Formula & System & Functional & Remark & Closest Si(ads)–Ni(surf) contact [angstrom] & Closest H(ads)–Ni(surf) contact [angstrom] & Closest I(ads)–Ni(surf) contact [angstrom] & Maximum Si-H bond length within the adsorbate [angstrom] & r(Si–I) within the adsorbate [angstrom] \\
\hline
SiH2I adsorbed on Ni-terminated δ-Ni2Si(100) (axes b < a < c) precovered with 22.9 Ni per nm² & cell cross-section 1.05 nm^2 & rev-vdW-DF2 & an adsorbed state may be short-lived & 2.16 & 1.61 & 2.56 & 1.67 & 2.71 \\